Calculated properties

Within DFT (r2SCAN), BaCuSb (space group P63/mmc, #194) (biaxially strained by +1.5% in the (10-10) plane) is found to have an energy relative to the unstrained cell of 3.702 meV/atom and a mean in-plane stress, positive in tension of 1.433 GPa. Co4Ni4N (space group I4/mmm, #139) (+3.6% [001] uniaxial strain) was studied in SevenNet-l3i5 (machine-learned potential), where its energy relative to the unstrained cell equals 11.51 meV/atom and its uniaxial stress, positive in tension equals 10.28 GPa. Within PET-MAD-S 1.6 (machine-learned potential), PbSnSeTe (space group P4mm, #99) (+1.5% [001] uniaxial strain) is found to have an energy relative to the unstrained cell of 1.399 meV/atom and a uniaxial stress, positive in tension of 0.892 GPa. Within DFT (r2SCAN), SiO2 (space group Ia-3d) (-1.5% biaxial strain in the (111) plane) is found to have an energy relative to the unstrained cell of 2.269 meV/atom and a mean in-plane stress, positive in tension of -1.310 GPa. Within SevenNet-0 (machine-learned potential), cubic barium disilicide (+1.5% (001) biaxial strain, out-of-plane dimension fixed) is found to have an energy relative to the unstrained cell of 3.313 meV/atom and a mean in-plane stress, positive in tension of 1.333 GPa. Within DFT (r2SCAN), NaBeAs (space group P63/mmc, #194) (biaxially strained by -2% in the (10-10) plane) is found to have an energy relative to the unstrained cell of 5.639 meV/atom and a mean in-plane stress, positive in tension of -2.515 GPa. In2AlGaSe4 (space group P1) (+1.6% biaxial strain in the (010) plane, other dimensions held) was studied in PET-OMAD-S (machine-learned potential), where its energy relative to the unstrained cell equals 2.245 meV/atom and its mean in-plane stress, positive in tension equals 0.852 GPa. Cu2TiSe2Te (space group Imm2) (+3% biaxial strain in the (001) plane) was studied in SevenNet-0 (machine-learned potential), where its energy relative to the unstrained cell equals 4.155 meV/atom and its mean in-plane stress, positive in tension equals 0.918 GPa. CuFeS2 (space group I-4) (+4.5% uniaxial strain along [001], other dimensions held) was studied in SevenNet-0 (machine-learned potential), where its energy relative to the unstrained cell equals 6.869 meV/atom and its uniaxial stress, positive in tension equals 2.798 GPa. CsMg3ZnPAs2 (space group Pmm2) (-1.5% biaxial strain in the (010) plane, other dimensions held) was studied in MACE-MPA-0+D3(BJ) (machine-learned potential), where its energy relative to the unstrained cell equals 2.608 meV/atom and its mean in-plane stress, positive in tension equals -1.234 GPa. Within PET-MAD-S 1.6 (machine-learned potential), Hf2ZrTiN4 (space group C2/m, #12) (biaxially strained by +3% in the (100) plane) is found to have an energy relative to the unstrained cell of 22.69 meV/atom and a mean in-plane stress, positive in tension of 10.65 GPa. greenockite (cadmium sulphide) (+1% uniaxial deformation along [1-100], cell otherwise fixed) was studied in PET-OMAD-S (machine-learned potential), where its energy relative to the unstrained cell equals 0.633 meV/atom and its uniaxial stress, positive in tension equals 0.819 GPa.